Calculated properties

crystal & symmetry & case & functional & remark & result \\
\hline
SiN2 & Pa-3 & -2.4% biaxial strain in the (001) plane & r²SCAN & doubtful & direction-averaged hole mass mh (harmonic mean) 0.717 m₀ \\
Cs6OSe2 & P-3m1 & P = 1 GPa & RS-DDH & - & calculated energy gap 3.47 eV \\